First-principles data

aqueous [Pd(C2H8N2)(H2O)2]²⁺, square planar, singlet, ligand bound by 2 amine N; ligand, in any protonation state: ethylenediamine / ωB97M-V/SMD//B3LYP-D4 with no outer waters / intrinsic atomic orbital (IAO) charge of the Pd atom 0.93 e / intrinsic atomic orbital charge on the ethylenediamine ligand 0.72 e / ⟨q_IAO⟩ of the H₂O ligands 0.18 e / charge of the most positive hydrogen atom in the intrinsic atomic orbital basis 0.449 e